α-quartz-type CO2
functional: DFT-r2SCAN
enthalpy of formation: -0.84 eV atom⁻¹

V2NbMoO8 in Pm, monoclinic
functional: DFT-PBE
enthalpy of formation: -2.31 eV atom⁻¹

Ti2TaMoCo8 in P3m1
functional: PBE+rVV10L
remark: doubtful: it includes the strain energy of another functional's geometry
enthalpy of formation: -0.20 eV atom⁻¹

NbPbSi2Ge4 in Pm, monoclinic
functional: DFT-PBE
enthalpy of formation: 0.20 eV atom⁻¹